Simulation summary

We ran r²SCAN on Co2PtSiO4 (space group Fmm2) and found that its volume is 12 Å³/atom.

We ran PBEsol+DMFT on tetragonal CoNi10Rh (space group I4/mmm) (shear strain of +2.25% between the [001] and [110] directions) and found that its calculated band gap is 0.0 eV.

We ran mTASK on hexagonal Ga2Ni3Sc (space group P63/mmc) and found that its density of states within about 0.4 eV of the Fermi level is 0.420 states/eV per atom.

We ran SevenNet-l3i5 (machine-learned potential) on Sc3Rh2Ag3 (space group P-62m) and found that its formation energy is -0.6 eV/atom.

We ran PBEsol on KNp2Se6 (space group Immm) (remark: doubtful: the average over energy may be far from the value at the Fermi level itself, and can even change the other way) and found that its density of states within about 0.2 eV of the Fermi level is 1.622 states/eV per atom.

When trigonal Be4CdSe5 (space group P3m1) is calculated with r²SCAN, the electron effective mass is 0.48 m_e.

When cubic TeTi3 (space group Pm-3n) (under uniaxial strain of +2% in the [001] direction) is calculated with HSE06, the volume is 17 Å³/atom.

When orthorhombic AlGa5P4Sb2 (space group Pmm2) is calculated with PBE0, the calculated smallest direct gap is 1.683 eV.